Computed values

At the DFT-PBEsol level, lithium on the titanium site ($\mathrm{Li_{Ti}}$) in NiAs-type TiSe (P6$_{3}$/mmc) (sublattice concentration 1/18) shows a DOS near E$_{F}$ (about ±0.4 eV) of 0.668 states/eV per atom.

According to vdW-DF3-opt2, Zr$_{5}$Te$_{4}$ (I4/m) has a DOS near E$_{F}$ (about ±0.4 eV) of 0.693 states/eV per atom.

According to BEEF-vdW, silver on the copper site ($\mathrm{Ag_{Cu}}$) (next to 8 Cu) in β1-Cu$_{3}$Al (Fm$\bar{3}$m) (sublattice concentration 1/24) has a DOS near E$_{F}$ (about ±0.4 eV) of 0.270 states/eV per atom.

According to SG4, Sc$_{4}$CSe$_{2}$S (Cmmm) has a DOS near E$_{F}$ (about ±0.4 eV) of 0.345 states/eV per atom and an energy of mixing ΔE$_{mix}$ (reference states: Sc$_{4}$CSe$_{3}$ and Sc$_{4}$CS$_{3}$, both in space group Cmmm) of 63.62 meV/atom.

At the HSE03 level, Hf2GaN (R3m) shows a DOS near E$_{F}$ (about ±0.4 eV) of 0.293 states/eV per atom.

At the HSE03 level, a neutral vacant gold site ($\mathrm{Va_{Au}}$) in LaAu$_{2}$Ge$_{2}$ (I4/mmm) (calculated in a cell of 25 atoms) shows a DOS near E$_{F}$ (about ±0.4 eV) of 0.273 states/eV per atom.

At the vdW-DF3-opt2 level, a neutral oxygen interstitial defect ($\mathrm{O_{i}}$) in ScPt$_{2}$Sn (P6$_{3}$/mmc) (calculated in a cell of 32 atoms) shows a DOS near E$_{F}$ (about ±0.4 eV) of 0.408 states/eV per atom.

At the r2SCAN+rVV10 level, bromine on the selenium site ($\mathrm{Br_{Se}}$) (site 2 of 5) in Pt$_{5}$SSe$_{5}$Te$_{4}$ (P3m1) (sublattice concentration 1/15) shows a DOS near E$_{F}$ (about ±0.4 eV) of 0.326 states/eV per atom.